Simulation summary

r2SCAN run on orthorhombic Ti₂Pt₃ [Cmcm] finished: density of states within about 0.2 eV of the Fermi level = 0.588 states/eV per atom
r2SCAN run on hexagonal Tl₄SiC₄ [P6₃mc] finished: bulk modulus = 80 GPa
LDA run on rhombohedral Ti₃S₅Se [R3] finished: density of states within about 0.2 eV of the Fermi level = 0.202 states/eV per atom
SevenNet-0 (machine-learned potential) run on tetragonal HfMgTi₂Sb₂ [I4mm], constrained to the HfMgTi₂Bi₂ lattice finished: elastic constant C44 = 4.73 GPa, Poisson's ratio (Hill average) = 0.386, longitudinal speed of sound in a polycrystal = 2.912 km/s, transverse speed of sound in a polycrystal = 1.257 km/s, elastic Debye temperature = 148.1 K
r2SCAN run on Ni5Co2Ag4 [Cm] finished: density of states within about 0.4 eV of the Fermi level = 0.852 states/eV per atom, spin polarisation near the Fermi level = -65.34 %, largest spin moment on one atom = 2.115 μB
PBEsol run on orthorhombic NiCuAl₂ [Imm2], (001) biaxial strain, ε = +2% finished: volume = 13 Å³ per atom
HSE12s run on In2Ga2Te3S [Cmcm] finished: calculated band gap = 0.2 eV
BEEF-vdW run on chalcopyrite-type ZnSnSb₂, uniaxial strain ∥ [100]: +1.5% finished: volume = 34 Å³ per atom
PBEsol run on rhombohedral Ag₆SbPS₆ [R3] finished: mean electron mass = 0.40 electron masses
r2SCAN run on orthorhombic HfZr₂PtAu₂Al₃ [Amm2], (001) biaxial strain, ε = -3% finished: density of states within about 0.2 eV of the Fermi level = 0.322 states/eV per atom, energy relative to the unstrained cell = 28.32 meV/atom, mean in-plane stress, positive in tension = -8.395 GPa
MACE-MPA-0 (machine-learned potential) run on triclinic Ag₅Cu₂Au [P1] finished: volume = 17 Å³ per atom
HSE06 run on orthorhombic BaNi₂Si [Pmmn] finished: density of states within about 0.2 eV of the Fermi level = 0.293 states/eV per atom
PET-OMat-S (machine-learned potential) run on tetragonal MnPt₇Si₂ [I4/mmm], uniaxial strain ∥ [001]: -3% finished: energy relative to the unstrained cell = 8.422 meV/atom, uniaxial stress, positive in tension = -5.843 GPa
HSE06 run on trigonal CsGeO₆Br [P312], constrained to the CsGeO₆I lattice finished: calculated smallest direct gap = 3.311 eV
BEEF-vdW run on triclinic ReWCr₁₀ [P1̄], (001) biaxial strain, ε = +3% finished: density of states within about 0.4 eV of the Fermi level = 0.967 states/eV per atom
mBEEF run on La3Mn2O7 [I4/mmm] finished: net moment = 0.7 μB per atom